Calculated properties

With r2SCAN ΔSCF on r2SCAN+rVV10 geometries, we obtain for a surface Ru atom (bonded to 6 Al and 4 Ru, and to Br of the adsorbate; 0.1 Å above the adsorbate-free surface's top heavy atom; one of 5 alike) beside reacted TiBr4 (split into Br3Ti (on Al and Ru) and Br (on Ru)) on bare RuAl(110) (coverage 1.00 per nm²) (remark: its lab check passed, but had no case like this; other products may be lower) a XPS chemical shift of Ru 3d5/2 from the substrate component of 0.04 eV, an initial-state contribution to the Ru 3d5/2 core-level shift relative to the substrate peak of 0.13 eV and a final-state contribution to the Ru 3d5/2 core-level shift relative to the substrate peak of -0.09 eV.